{"formula": "three-step Ru(butadiene)(ethylbenzene)/O₂/H₂ thermal ALD process for Ru on Ru(10-15)", "case": "doses: 10 Pa for 2 s then 100 Pa for 10 s then 100 Pa for 10 s, with 5 s purges, PhEt: ethylbenzene", "xc": "a mean-field microkinetic model on RPBE//rev-vdW-DF2 (worse than guessing on published processes)", "remark": "this model missed its lab check; every site acts as a step edge in the model; the precursor already loosens a ligand as it lands; the model has no sink for the precursor's carbon, so any that stays limits growth; unlimited, CVD-like growth from an endless supply of gas; not yet steady", "net Ru gain per ALD cycle at a substrate temperature of 100 °C [atoms/nm²]": 31000}